Computed values

r2SCAN-D4/SMD//B3LYP-D4 run on aqueous reaction Si(OH)3-NHSiH3 + H3PO4 + H3O⁺ (Si–N cleavage, silicon nitride cluster model), with 3 extra water molecules treated explicitly, 1 mol L⁻¹ preassembled etchant, via an associative pathway (remark: this method missed its lab check; ωB97M-V's Si-N barriers are far below those from measured etch rates) finished: ΔG‡(25 °C, largest rise from reactants or any earlier minimum) = 36.1 kJ mol⁻¹, log10(k_Eyring/s⁻¹) per bond at 25 °C with 1 mol/L pre-associated etchant = 6.5
DD-RSH-CAM + a hydrogenic model with r2SCAN's band mass run on 2H-MoSe2, Li at an interstitial site (remark: a lower state may be missing; this method missed its lab check) finished: (0/+) CTL above the VBM = 1.33 eV, donor ionization energy (0/+) = 0.05 eV
HSE06 run on quartz-type GeO2, Y-for-Ge substitution complexed with an Al-for-Ge substitution, most stable configuration of each charge state (remark: the pair may not be bound; not checked against measurements) finished: (2-/-) CTL above the VBM = 3.30 eV, pressure coefficient of ε(-1/-2) − EV = -22 meV/GPa, pressure coefficient of the (-1/-2) transition level relative to the conduction band, as depth below the CBM = 78 meV/GPa
RPBE//r2SCAN+rVV10 run on +1.5% in-plane-strained GaN(10-10) with no spectator adsorbates, reaction NH3(g) + CH3* → NH2* + CH4(g) (exchange with a surface group; the molecule's H atom bonds to the surface group's C atom, and the rest of the molecule stays on the surface) at a surface Ga atom, with an H-terminated N neighbour, 1.35 nm² supercell (remark: not checked against measurements; includes a rearrangement after desorption) finished: desorption energy of the gaseous product = -0.62 eV
DD-PBE0 on r2SCAN+rVV10 geometries run on perovskite SrTiO3 with 1 Na for Sr and 1 Nb for Ti in 8 formula units, one quasi-random cell, stress-free, space group Cm (remark: not checked against measurements) finished: calculated energy gap = 3.42 eV
HSE06 on r2SCAN+rVV10 geometries run on Mg-doped zinc-blende ZnS (25% of cations replaced), zero stress, one Zn36Mg12S48 special quasirandom structure (SQS) (remark: not checked against measurements) finished: VBM position with the wurtzite VBM as zero, anion-aligned = -0.01 eV, conduction-band offset relative to the wurtzite phase, aligned at the anions = -0.08 eV
DD-PBE0 on HSE06 geometries run on MgO (Fm-3m), Mg vacancy complexed with a Na-for-Mg substitution, charge -1, spin 1, about C2v symmetry, nucleus: Na with 6 O at 2.21 to 2.25 Å, part of the defect, 2.25 Å from the atom with the most spin finished: sodium-23 electric quadrupole coupling constant eQV_zz/h = -2.42 MHz, atomic spin population (Voronoi partitioning) = 0.000 electrons
rev-vdW-DF2 run on Ir substituting for one Ni atom at a depth of 0.7 Å in Si-terminated NiSi2(111) (remark: this method missed its lab check on pure metals) finished: incorporation energy of Ir in place of Ni with respect to crystalline Ir and ferromagnetic crystalline Ni = -0.38 eV, segregation energy relative to the equivalent site 3.8 Å below the surface (negative if this site is favored) = 0.18 eV
LAK + Landauer transport run on Cu_Si at the Σ3 (112)[1-10] STGB in fluorite-type CoSi2, GB solute coverage = 0.96 atoms nm⁻² (remark: the same calculation in r2SCAN missed its lab check on pure metals' clean boundaries; may not be converged) finished: change in specific resistance relative to the clean grain boundary = 0.060 fΩ m², resistance-area product = 1.86 fΩ m², mean electron reflection probability = 60.0 %, Landauer G/A = 0.3225 ×10¹⁵ S/m²
r2SCAN run on Ru2Al3 (I4/mmm), interstitial C, most stable site, C next to 2 Al and 4 Ru finished: partial charge on carbon from Bader analysis = -1.59 e, carbon atomic volume V from Bader partitioning = 10.1 Å3
ωB97M-V//r2SCAN+rVV10 run on pristine monoclinic ZrO2(-111), reaction Zr(OCH3)3* + CH3OH(g) → Zr(OCH3)4* + H* (on O) at a top Zr atom (originally bonded to 6 O), surface area of 1.33 nm² per cell (remark: not checked against measurements; a state may be metastable) finished: ligand uptake energy (negative = exothermic) = -0.86 eV
G0W0@ωB97X-D3(BJ)//ωB97X-D3(BJ) run on gaseous MoFCl, name: chlorofluoromolybdenum (remark: not checked against measurements) finished: ionization energy of occupied level 1, counted from the highest, degenerate levels grouped = 8.9 eV, ionization energy of occupied level 2, counted from the highest, degenerate levels grouped = 9.1 eV, ionization energy of occupied level 3, counted from the highest, degenerate levels grouped = 10.0 eV, ionization energy of occupied level 4, counted from the highest, degenerate levels grouped = 11.8 eV, ionization energy of occupied level 5, counted from the highest, degenerate levels grouped = 12.1 eV, ionization energy of occupied level 6, counted from the highest, degenerate levels grouped = 12.5 eV
PBEsol run on anatase TiO2 co-doped with 2 La and 1 W on Ti sites per 8 formula units, lowest in energy of the arrangements tried, relaxed to σij = 0, P1 space group, ideal anatase frame with a ≤ b, one domain, fixed-strain response at 0 K (remark: the same calculation in r2SCAN+rVV10 missed its lab check; the anatase cell is probably only metastable; the anatase cell is partly reconstructed) finished: smallest principal static dielectric constant εs,min = 14.4, second-largest eigenvalue of the total (electronic + ionic) dielectric tensor = 18.6, largest principal static dielectric constant = 25.8
r2SCAN run on Mg-segregated Mo(110)/3C-SiC(111) coincidence interface, Si-terminated, Γ = 1/0.84 atoms/nm², 6:5 interface supercell, twisted by 19.5°, SiC lattice strained 2.3% and 0.2% (remark: not checked against measurements; an idealized interface, with no sites tried inside the SiC; includes a transfer of charge that parted faces wouldn't have) finished: ΔE_seg^s, bulk Mo substitutional site → SiC fracture surface (negative if segregation is favored) = -1.74 eV
PBEsol ΔSCF on r2SCAN geometries run on monoclinic HfO2(001) between Ti3AlC(001) electrodes, Hf atom (bonded to 5 O at 1.95 to 2.43 Å; 4.1 Å from the defect's centre; 2.7 Å into the monoclinic HfO2(001) from the electrode's outer plane) at a Ti vacancy (in the electrode's outer plane) in a stack (remark: atoms' shifts narrowly missed their lab check; one small model of the interface; atoms move off their sites; the stack's own moments are left out; a final state screened by an electron from the metal, up to 1 eV under the poorly screened one; the oxide's binding energies are probably too high) finished: EB^F(Hf 4f, solid) − EB^V(Hf 4f, HfF4 gas) = -8.97 eV
B3LYP-D4/C-PCM run on aqueous H2O2 oxidation of the Ge–H bond in the SiGe model cluster Ge(SiH3)(OH)2–H, reactants plus 3 explicit H2O, etchant conc. 1 M, multistep oxidative route (remark: this method missed its lab check; ωB97M-V's barriers for Ge and SiGe are far above those from measured etch rates) finished: G(top) − G(bottom) at 25 °C for the two points that set the ωB97M-V barrier = 130.5 kJ mol⁻¹
rev-vdW-DF2 run on bilayer of GaSe-type Ga2SSe (Se-Ga-Ga-S from the bottom) on SnS2 in AbC CbbC stacking, stacking order: bottom → top, anions: uppercase, in-plane lattices: strained to match (remark: not checked against measurements) finished: electrostatic potential step Δφ across the slab (vacuum above minus below) = -209.9 mV
rev-vdW-DF2 run on bare RuAl(110), ordered monolayer of the amine C4H11N (R-NH2 → RNH2*, R = butyl) (remark: not checked against measurements; r2SCAN+rVV10's magnetism here may be an artefact; a small difference, which magnifies errors) finished: ΔE per added molecule (3.19 → 3.99 molecules/nm², ΔE < 0 favorable) = -0.9 eV, ΔE per added molecule (3.99 → 5.32 molecules/nm², ΔE < 0 favorable) = -0.8 eV
r2SCAN run on Si_Zr in a-Zr41Si11N48, site-averaged (remark: not checked against measurements; a learned potential made the glass; sites were chosen for an easy hop of the host's atom) finished: barrier to jump into a neighbouring Zr vacancy = 1.60 eV
DD-PBE0 on HSE06 geometries run on monoclinic ZrO2, Cl-for-O substitution complexed with an Al-for-Zr substitution, charge -1, spin 1/2, on the O site with 3 Zr at a mean 2.09 Å, about C1 symmetry, nucleus: Zr with 7 O at 2.07 to 2.27 Å, 3.19 Å from the atom with the most spin (remark: hardly checked against measurements for such a metal; much of the isotropic part may be the PAW potential's error; the isotropic part is numerically unsure by about 3 MHz; the orbital term is left out, and may be large; the isotropic part lacks core polarization) finished: isotropic hyperfine parameter a for zirconium-91 = 33.2 MHz
harmonic transition-state theory on rev-vdW-DF2 run on dissociation step *Hf(CH3O)(CH3) → *Hf(CH3) + *CH3O on the (100) facet of HfN terminated by both Hf and N (remark: this method missed its lab check on barriers) finished: log10 of the forward rate constant in s⁻¹ at 200 °C = -5.2, log10 of the forward rate constant in s⁻¹ at 300 °C = -2.2, log10 of the forward rate constant in s⁻¹ at 400 °C = -0.1, 300 °C reverse rate constant per site at unit coverages, log10(k/s⁻¹) = 7.1
PBEsol on HSE06 geometries run on o-HfO2 (Pca2_1), H at an interstitial site complexed with a Si-for-Hf substitution, charge 0, spin 1/2, about C1 symmetry, nucleus: O with 1 Si at 1.66 Å and 2 Hf at 2.10 to 2.26 Å, 1.66 Å from the atom with the most spin (remark: this charge is never the stable one; the electron may be partly the host's own; the sign means little, as η is near 1) finished: e²qQ/h for ¹⁷O = -3.21 MHz
RPBE//r2SCAN+rVV10 run on otherwise H-terminated Ge(001)-(2×1), reaction F* + H* → HF(g) (recombinative desorption) at the two atoms of one dimer (Ge-F and Ge-H), A = 2.56 nm² per surface cell (remark: not checked against measurements) finished: energy change of reaction, final state = separated products = 1.19 eV, reaction energy with products still adsorbed = 1.14 eV, desorption energy of the gaseous product = 0.05 eV
r2SCAN run on MgAl2O4 spinel (Fd-3m), Ir-for-Mg substitution (remark: the spin is unsure) finished: Ir site-projected magnetic moment inside the PAW augmentation sphere, defect charge +2 = 0.65 Bohr magnetons, Ir site-projected magnetic moment inside the PAW augmentation sphere, defect charge +1 = 1.41 Bohr magnetons, Ir site-projected magnetic moment inside the PAW augmentation sphere, defect charge 0 = 2.19 Bohr magnetons, Ir site-projected magnetic moment inside the PAW augmentation sphere, defect charge -2 = 0.83 Bohr magnetons
transition-state theory on HSE06-D3(BJ)//r2SCAN+rVV10 run on SnF4(001) facet, ligand transfer F* + BCl3 → Cl* + BFCl2, which hands Cl to a top Sn atom (originally bonded to 6 F; already with 2 Cl in place of as many F), surface area of 1.65 nm² per cell (remark: r2SCAN+rVV10 missed its lab check on barriers) finished: log10 of the reaction rate per free site (s⁻¹) from the gas at 1 Torr and 150 °C = -5.3, log10 of the reaction rate per free site (s⁻¹) from the gas at 1 Torr and 250 °C = -4.2, log10 of the reaction rate per free site (s⁻¹) from the gas at 1 Torr and 350 °C = -3.4, log10 of the rate constant (s⁻¹) from the adsorbed state at 150 °C = 2.2, log10 of the rate constant (s⁻¹) from the adsorbed state at 250 °C = 3.8, log10 of the rate constant (s⁻¹) from the adsorbed state at 350 °C = 5.0
r2SCAN run on zinc-blende SiGe (F-43m), F at an interstitial site complexed with a P-for-Ge substitution, an ordered alloy, charge 0, C3v symmetry, local vibrational mode: the highest of 5, mainly a stretch of Si-F finished: kinetic energy distribution (KED) fraction for the F atom in the defect = 0.62, kinetic energy fraction of the mode localized on a Si neighbor at 1.76 Å from the defect F = 0.27, angle of the mode eigenvector to a ⟨111⟩ axis at the defect's fluorine atom = 0 °
LAK on r2SCAN geometries run on a-InGaZnO (In:Ga:Zn = 3:2:1), O atom (bonded to 3 In; 3.50 Å from the defect) at interstitial H (charge -1; as H on metal; nearest metals In at 1.8 Å, In at 1.9 Å, In at 2.7 Å, In at 3.0 Å and Zn at 3.2 Å) (remark: such values missed their lab check; a learned potential made the glass; usually not the lowest form at this charge) finished: oxygen-17 quadrupolar coupling C_Q = 2.53 MHz
r2SCAN run on a-InGaZnO (In:Ga:Zn = 5:1:3), Zn atom (bonded to 4 O at 1.90 to 2.01 Å), undefected host, quenched structure no. 6 (remark: such values missed their lab check; a learned potential made the glass) finished: electric quadrupole interaction constant C_Q(⁶⁷Zn) = -19.6 MHz, ηQ = 0.66
PBEsol on HSE06 geometries run on zinc-blende GaP (F-43m), Si-for-Ga substitution complexed with a Si-for-Ga substitution, charge +1, spin 1/2, about C2v symmetry, nucleus: Ga with 4 P at 2.35 to 2.37 Å, 7.66 Å from the atom with the most spin, mean of 2 alike finished: atomic spin population (Voronoi partitioning) = 0.017 electrons
HISS run on H interstitial in amorphous In-Ga-Sn-O (In:Ga:Sn = 1:1:1), site-averaged (remark: a learned potential made the glass; leaves out levels buried in the valence band, so may be too shallow) finished: filled Kohn-Sham level of H relative to the conduction band minimum, charge -1 = -2.69 eV
BEEF-vdW on rev-vdW-DF2 geometries run on bare Ta(110) surface, ordered monolayer of the thiol C12H23F3S (R-SH → RS* + ½ H2, R = 12,12,12-trifluorododecyl), areal density 3.26 nm⁻², 1-molecule supercell (remark: not checked against measurements) finished: monolayer formation energy per molecule from the uncoated substrate and the vapor (negative values favorable) = -3.59 eV, work function of the bare surface = 5.00 eV
harmonic transition-state theory on r2SCAN+rVV10//rev-vdW-DF2 run on reaction Ru(cymene)(chd)* → Ru(cyclo[CH2CHCHCHCHCH])(cymene)* + H* on Ru(0001) precovered with 7.5 O per nm², 1.59 nm² cell, chd: 1,3-cyclohexadiene, cymene: p-cymene (remark: the same calculation in rev-vdW-DF2 missed its lab check on clean surfaces' barriers; any barrier to entering the layer is left out; may be too fast, as any rise to the separated fragments isn't counted) finished: log₁₀ of the reaction probability per gas-surface collision at 300 °C, without blocking by the layer = 0.0